DFT results

r2SCAN predicts that Te (Pm-3m) (at 4.5 GPa) has a density of states within about 0.2 eV of the Fermi level of 0.526 states/eV per atom.

SevenNet-l3i5 (machine-learned potential) predicts that GeRu₅Si₄ (R3̄m, No. 166) (remark: without LO-TO splitting) has a highest zone-center phonon of 309 cm⁻¹.

PET-OMat-S (machine-learned potential) gives HfCoRuSi2 (Cmme) a bulk modulus of 186 GPa.

vdW-DF-C09 predicts that O₆PbSnSrZr (I4̄, No. 82) (remark: doubtful: it includes the strain energy of another functional's geometry) has a formation energy of -2.6 eV per atom.

Stillinger-Weber (force field) gives 4H-SeZn (P6₃mc, No. 186) (+3.6% equibiaxial strain in (0001)) an energy relative to the unstrained cell of 22.34 meV/atom and a mean in-plane stress, positive in tension of 4.454 GPa.

PBE predicts that Ir₃Mn₃Sn₂ (P4mm, No. 99) has a density of states within about 0.2 eV of the Fermi level of 0.866 states/eV per atom, a spin polarisation near the Fermi level of -13.24 % and a largest spin moment on one atom of 2.757 μB.

PBEsol predicts that RuPdNi2Si4 (Pm) has a density of 7.031 g/cm³, a mean distance to the nearest neighbour of 2.332 Å, a lattice constant a of 5.502 Å, a lattice constant b of 3.087 Å, a lattice constant c of 6.080 Å and a β of the conventional cell of 90.18 °.

PBEsol gives Y2GaN3 (P3m1) (on the lattice of In2GaN3) an electron effective mass of 0.32 electron masses.

r2SCAN+rVV10 gives SrSnO2 (Cmc21) an electron effective mass of 0.36 electron masses.

HSE06 predicts that Sn3SiC4 (P-43m) has a computed smallest direct gap of 2.487 eV.

CHGNet 0.3.0 (machine-learned potential) gives KS₃Ta (Pm3̄m, No. 221) a volume of 23 Å³ per atom.

PET-OMat-S (machine-learned potential) predicts that CoIr₂Ni₅Si₈ (Pm, No. 6) (+1.5% equibiaxial strain in (001)) has an energy relative to the unstrained cell of 4.816 meV/atom and a mean in-plane stress, positive in tension of 3.914 GPa.

SevenNet-l3i5 (machine-learned potential) gives Ni₂RuSn (Fm3̄m, No. 225) (remark: without LO-TO splitting) a highest zone-center phonon of 179 cm⁻¹.

PET-OMat-S (machine-learned potential) gives Bi₂Ge₂Te₅ (Cm, No. 8) a lowest optical phonon at the zone centre (negative if imaginary) of -70.24 cm⁻¹.

GLLB-SC gives Mo₃S₆Se₂W (Pm, No. 6) (remark: doubtful) an electron effective mass of 0.68 electron masses.

r2SCAN gives BiFeO₆Sr₂ (Fm3̄m, No. 225) (remark: not the ground state) a density of 6.677 g/cm³, a mean distance to the nearest neighbour of 2.168 Å, a lattice constant a of 8.109 Å and a mean distance from the Bi site to its 6 nearest neighbours of 2.073 Å.